r2SCAN+rVV10//rev-vdW-DF2 run on IrF* + H* → Ir* + HF* on the Si-terminated IrSi(011) surface (lattice parameters b < a < c) (remark: the same calculation in rev-vdW-DF2 missed its lab check; the saddle is only one stage's, and another may be higher; DFT didn't follow the whole path) finished: transition-state energy relative to the separately adsorbed reactants = 0.79 eV
RPBE//rev-vdW-DF2 run on reaction between surface-bound Ta(NH)Cl2 and one hydrogen adatom to give Ta(NH)Cl and HCl, both adsorbed, on the N-terminated (10-11) face of epsilon-phase TaN (remark: a lower path, on which other bonds change too, may exist; the barrier may be far too high, as the path may not begin at the reactant's lowest pose; the saddle is mainly another motion than the bond's breaking; a reactant or product has no intact minimum) finished: transition-state energy relative to the separately adsorbed reactants = 3.36 eV
rev-vdW-DF2 run on reaction RhCp(CO)2* + O* → Rh(cyclo[CCHCHCHCH])(CO)2* + OH* on Rh(111) precovered with 10.2 O per nm², 1.57 nm² cell (remark: this method missed its lab check on clean surfaces' barriers) finished: transition-state energy relative to the separately adsorbed reactants = 1.93 eV
optB88-vdW//rev-vdW-DF2 run on HCOOH + O → HCOO + OH reaction with all species adsorbed on W(110) (remark: the same calculation in rev-vdW-DF2 missed its lab check) finished: transition-state energy relative to the separately adsorbed reactants = 0.47 eV
rev-vdW-DF2 run on O* + NH2* → OH* + NH* on Si-terminated C54-structured TiSi2(111) (remark: this method missed its lab check; the surface itself rearranges) finished: transition-state energy relative to the separately adsorbed reactants = 0.86 eV
RPBE//rev-vdW-DF2 run on Ru(C2H5) + O → Ru(C2H4) + OH reaction with all species adsorbed on Ru(10-15) finished: transition-state energy relative to the separately adsorbed reactants = 1.21 eV
r2SCAN+rVV10//rev-vdW-DF2 run on MoO2Br2* + BH2* → MoO2Br* + BH2Br* on Mo(110) (remark: the same calculation in rev-vdW-DF2 missed its lab check) finished: transition-state energy relative to the separately adsorbed reactants = 1.11 eV
optB88-vdW//rev-vdW-DF2 run on reaction TiCpCl3* + H* → TiCl3* + CpH* on Si-terminated TiSi(210) (axes b < c < a) (remark: the same calculation in rev-vdW-DF2 missed its lab check; the saddle is only one stage's, and another may be higher; a lower path, on which other bonds change too, may exist; a much lower path may exist; DFT didn't follow the whole path) finished: transition-state energy relative to the separately adsorbed reactants = 1.41 eV
RPBE//rev-vdW-DF2 run on step from cyclo[C(CH2)CHCHCHCH]* and O* (initial state) to cyclo[C(CH)CHCHCHCH]* and OH* (final state) on the Ir(111) facet finished: transition-state energy relative to the separately adsorbed reactants = 1.60 eV
RPBE//rev-vdW-DF2 run on the reaction Al(CH3)2Cl* + IrF6* → Al(CH3)2ClF* + IrF5* on Al/Ir-terminated IrAl(110) (remark: the surface itself rearranges; further bonds break past the saddle) finished: transition-state energy relative to the separately adsorbed reactants = 0.26 eV
RPBE//rev-vdW-DF2 run on reaction Ni(dmap)* + H* → Ni* + Hdmap* on Ni/Si-terminated NiSi(111), Hdmap: 1-dimethylamino-2-propanol, dmap: 1-dimethylamino-2-propoxide (remark: the saddle is only one stage's, and another may be higher; a much lower path may exist; DFT didn't follow the whole path) finished: transition-state energy relative to the separately adsorbed reactants = 2.48 eV
rev-vdW-DF2 run on CHCHCHCHC + O → CHCHCCHC + OH reaction with all species adsorbed on Co(0001) (remark: this method missed its lab check) finished: transition-state energy relative to the separately adsorbed reactants = 1.35 eV
RPBE//rev-vdW-DF2 run on reaction TiCpCl2* + AlH(CH3)2Cl* → TiHCpCl2* + Al(CH3)2Cl* on Al-terminated Al3Ti(110) (remark: a much lower path may exist) finished: transition-state energy relative to the separately adsorbed reactants = 1.20 eV
rev-vdW-DF2 run on reaction MoI4* + Si* → MoI3* + SiI* on Si-terminated hexagonal MoSi2(10-11) (remark: this method missed its lab check; the surface itself rearranges; a lower path, on which other bonds change too, may exist) finished: transition-state energy relative to the separately adsorbed reactants = 0.73 eV
rev-vdW-DF2 run on surface reaction Al(CH3CH(CH2)CH3)3(ads) + NiCl2(ads) → Al(CH3CH(CH2)CH3)3Cl(ads) + NiCl(ads) on Al/Ni-terminated NiAl(110) (remark: this method missed its lab check; DFT didn't follow the whole path) finished: transition-state energy relative to the separately adsorbed reactants = 0.75 eV
RPBE//rev-vdW-DF2 run on CHCHCHCHC + O → CHCCHCHC + OH reaction with all species adsorbed on Ni(111) (remark: a much lower path may exist) finished: transition-state energy relative to the separately adsorbed reactants = 1.45 eV
optB88-vdW//rev-vdW-DF2 run on reaction HF* + O* → OH* + F* on Al-terminated θ-CuAl2(001) (remark: the same calculation in rev-vdW-DF2 missed its lab check; a lower minimum lies just before the saddle) finished: transition-state energy relative to the separately adsorbed reactants = 0.44 eV
rev-vdW-DF2 run on H2O* + I* → HI* + OH* on Al-terminated Al3Ta(110) (remark: this method missed its lab check; a lower minimum lies just before the saddle) finished: transition-state energy relative to the separately adsorbed reactants = 0.55 eV
r2SCAN+rVV10//rev-vdW-DF2 run on ScCp2Cl* + AlI2* → ScCp2* + AlClI2* on the Al/Sc-terminated Al3Sc(111) surface (remark: the same calculation in rev-vdW-DF2 missed its lab check) finished: transition-state energy relative to the separately adsorbed reactants = 0.34 eV
RPBE//rev-vdW-DF2 run on MoCl4* + H* → MoCl3* + HCl* on Si-terminated Mo3Si(110) (remark: the saddle is only one stage's, and another may be higher; DFT didn't follow the whole path) finished: transition-state energy relative to the separately adsorbed reactants = 0.96 eV
r2SCAN+rVV10//rev-vdW-DF2 run on reaction Ti(CH3CH(CH2)CH3)(CH3)Cl2* + H* → Ti(CH3)Cl2* + CH3CH(CH3)CH3* on Al-terminated γ-TiAl(110) (remark: the same calculation in rev-vdW-DF2 missed its lab check; a much lower path may exist; the slab's lower magnetic state isn't used) finished: transition-state energy relative to the separately adsorbed reactants = 1.44 eV
rev-vdW-DF2 run on reaction of adsorbed NH2 with adsorbed O to give adsorbed NH and adsorbed OH on Ni-terminated δ-Ni2Si(100), indexed with b < a < c (remark: this method missed its lab check; a lower minimum lies just before the saddle) finished: transition-state energy relative to the separately adsorbed reactants = 0.84 eV
RPBE//rev-vdW-DF2 run on the reaction Si2H6* + I* → SiH3SiH2* + HI* on Si-terminated TaSi2(10-12) (remark: an adsorbate has partly split; the surface itself rearranges) finished: transition-state energy relative to the separately adsorbed reactants = 1.07 eV
RPBE//rev-vdW-DF2 run on Al(CH3)2Cl* + RhCl(PF3)2* -> Al(CH3)2Cl2* + Rh(PF3)2* on Al/Rh-terminated RhAl (110) (remark: only an estimate, as no saddle converged; further bonds break past the saddle) finished: transition-state energy relative to the separately adsorbed reactants = 1.60 eV
optB88-vdW//rev-vdW-DF2 run on reaction NbCl5* + Si* → NbCl4* + SiCl* on Si-terminated NbSi2(10-12) (remark: the same calculation in rev-vdW-DF2 missed its lab check; the saddle has no imaginary mode on a rigid slab) finished: transition-state energy relative to the separately adsorbed reactants = 1.14 eV
rev-vdW-DF2 run on reaction Ru(acac)2(CO)2* + H* → Ru(acac)(CO)2* + Hacac* on Al-terminated RuAl(100), Hacac: acetylacetone (enol), acac: acetylacetonate (remark: this method missed its lab check; the barrier may be too low, as DFT didn't follow the whole path; the barrier may be far too high, as the path may not begin at the reactant's lowest pose; only an estimate, as no saddle converged) finished: transition-state energy relative to the separately adsorbed reactants = 1.22 eV
r2SCAN+rVV10//rev-vdW-DF2 run on CH2C(CH2)O + O → CH2C(CH)O + OH reaction with all species adsorbed on Cu(111) (remark: the same calculation in rev-vdW-DF2 missed its lab check) finished: transition-state energy relative to the separately adsorbed reactants = 1.29 eV
optB88-vdW//rev-vdW-DF2 run on the reaction MoONCl* + H* → MoON* + HCl* on Mo/N-terminated β-Mo2N(001) (remark: the same calculation in rev-vdW-DF2 missed its lab check; only an estimate, as no saddle converged) finished: transition-state energy relative to the separately adsorbed reactants = 2.54 eV